Q: What does PBEsol give for Cu2CdHfSe2Te2 (Fmm2) (ε_biax = +0.5% in the (001) plane)?
A: The energy relative to the unstrained structure is 0.220 meV/atom and the average of the two in-plane principal stresses (tension taken as positive) is 0.269 GPa.

Q: What does r2SCAN+D3(BJ) give for Sr3Ga3Ge2SbO14 (P321)?
A: The hole eff. mass (directional harmonic avg.) is 5.235 m_e.

Q: What does SevenNet-l3i5 (machine-learned potential) give for TiIrCoAl intermetallic (F-43m) (pressure: 8 GPa)?
A: The atomic volume is 13 A^3/atom.

Task: estimate the HSE06 result for β-trisilicon tetranitride (under uniaxial strain of +2% in the [0001] direction).
Answer: theoretical energy band gap 5.3 eV
Experiment gives unstrained Si3N4 (amorphous) a band gap of 5.0 eV (298 K).

Q: What does r2SCAN+SOC give for the hafnium scandium nitride Hf2ScN (P6_3/mmc) (under uniaxial strain of +1.2% in the [11-20] direction)?
A: The density of states within about 0.2 eV of the Fermi energy is 0.767 states/eV per atom.

Task: estimate the PBEsol result for orthorhombic Cu2GeSe3 (Imm2) (-0.5% biaxial strain in the (010) plane).
Answer: density of states within about 0.2 eV of the Fermi energy 0.144 states/eV per atom, energy relative to the unstrained structure 0.419 meV/atom and average of the two in-plane principal stresses (tension taken as positive) -0.648 GPa

Q: What does r2SCAN give for GaHCl (I4/mmm) (remark: doubtful: two programs disagree under PBEsol)?
A: The mean nearest-neighbour (NN) spacing is 1.961 Å and the unit-cell edge length c is 17.52 Å.

Q: What does AM05 give for CsKHgO2 (I4mm) (remark: doubtful)?
A: The hole eff. mass (directional harmonic avg.) is 1.676 m_e.

Q: What does r2SCAN+D4+SOC give for InGa3P3Sb (R3m)?
A: The E_form is -0.3 eV atom⁻¹.

Q: What does HSE06 give for the scandium tin oxide Sc2SnO5 (Cmc2_1)?
A: The E_form is -2.8 eV atom⁻¹.

Task: estimate the r2SCAN+D3(BJ) result for the potassium yttrium fluoride KY2F7 (Cmmm).
Answer: atomic volume 17 A^3/atom

Task: estimate the PBEsol+SOC result for α-titanium (P6_3/mmc).
Answer: density of states within about 0.4 eV of the Fermi energy 1.359 states/eV per atom